Calculated properties

Within HSE06 on r²SCAN geometries, an O atom (bonded to 1 In, 1 Ga and 2 Zn; 3.32 Å from the defect) at interstitial H (charge -1; as a hydroxyl; nearest metals Zn at 2.4 Å, Ga at 2.4 Å, Zn at 2.5 Å, In at 2.7 Å and In at 2.8 Å) in InGaZnO₄ in the amorphous state (remark: such values missed their lab check; a learned potential made the glass; metals trap two of the electrons, and in HSE06 such forms are almost never as stable as charge +1) is found to have a ¹⁷O quadrupolar coupling constant C_Q of 2.41 MHz.